Crystal, System, Functional, Remark, Arrhenius desorption activation energy of the intact molecule at 250 °C [eV], Common logarithm of k_des in s⁻¹ for the molecularly adsorbed species leaving intact at 150 °C, Common logarithm of k_des in s⁻¹ for the molecularly adsorbed species leaving intact at 250 °C
pristine Mo(110), "bis(tert-butylimido)bis(dimethylamido)molybdenum adsorbed on a full inhibitor layer of acetic acid (bound by AcOH → C2H3O* + O* + ½ H2; 3.9 per nm²), A = 1.54 nm² per cell", transition-state theory on rev-vdW-DF2//r2SCAN+rVV10, not checked against measurements; with estimated vibrations, 0.71, 11.2, 12.8